Calculated properties

formula & method & remark & result \\
\hline
film of RuAl(100) on Ta$_{2}$Se(001) & r2SCAN+rVV10 & - & ideal work of separation (W$_{sep}$) 2.21 J/m2; minimum atom–atom distance between film and substrate 2.35 Å; work function of RuAl minus that of Ta$_{2}$Se 0.67 eV \\
In(101) on lithiophosphate-structured Li$_{3}$PO$_{4}$(110) & r2SCAN+rVV10 & this method failed a lab check: a work of adhesion's change between two substrates & separation work 0.32 J/m2; adhesion work (no more than twice the surface energy of the metal) 0.32 J/m2; θ$_{c}$ 112 deg \\
film of InVO$_{4}$(010) on CaF$_{2}$(111) & r2SCAN+rVV10 & - & ideal work of separation (W$_{sep}$) 0.68 J/m2; minimum atom–atom distance between film and substrate 2.06 Å; interface dipole Δ 1.54 eV \\
film of InBO$_{3}$(10$\bar{1}$4) on Ca$_{2}$Ge(001) & r2SCAN+rVV10 & - & ideal work of separation (W$_{sep}$) 1.81 J/m2; minimum atom–atom distance between film and substrate 2.24 Å; interface dipole Δ 1.25 eV \\
film of LiPb(01$\bar{1}$2) on InNbO$_{4}$(010) & r2SCAN+rVV10 & this method failed a lab check: work of separation & ideal work of separation (W$_{sep}$) 1.19 J/m2 \\
film of NiGe(001) on Bi$_{2}$Se$_{3}$(0001) & r2SCAN+rVV10 & this method failed a lab check: work of separation & ideal work of separation (W$_{sep}$) 0.56 J/m2 \\
Fd-3m Bi2Ir2O7(100) on I-43d Bi4Ge3O12(100) & r2SCAN+rVV10 & this method failed a lab check: work of separation & ideal work of separation (W$_{sep}$) 0.93 J/m2 \\
R-3m KErS2(10-14) on P-4m2 AlInP2(100) [zincblende (110)] & r2SCAN+rVV10 & - & ideal work of separation (W$_{sep}$) 0.76 J/m2; minimum atom–atom distance between film and substrate 2.35 Å; interface dipole Δ -1.56 eV \\
Pm-3m ZrIr3(110) on F-43m LiZnP(110) & r2SCAN+rVV10 & this method failed a lab check: work of separation & ideal work of separation (W$_{sep}$) 3.35 J/m2 \\
film of La$_{2}$BiO$_{2}$(103) on FeAl$_{3}$Si$_{2}$(100) & r2SCAN+rVV10 & - & ideal work of separation (W$_{sep}$) 1.25 J/m2; minimum atom–atom distance between film and substrate 1.80 Å; work function of La$_{2}$BiO$_{2}$ minus that of FeAl$_{3}$Si$_{2}$ -1.10 eV \\
film of MgS(100) on SrBi$_{2}$Ta$_{2}$O$_{9}$(100) & r2SCAN+rVV10 & - & ideal work of separation (W$_{sep}$) 1.09 J/m2; minimum atom–atom distance between film and substrate 2.03 Å; interface dipole Δ 0.67 eV \\
film of hexagonal GaN(11$\bar{2}$0) on Cu$_{3}$TaSe$_{4}$(110) & r2SCAN+rVV10 & - & ideal work of separation (W$_{sep}$) 0.76 J/m2; minimum atom–atom distance between film and substrate 1.92 Å; interface dipole Δ -0.14 eV \\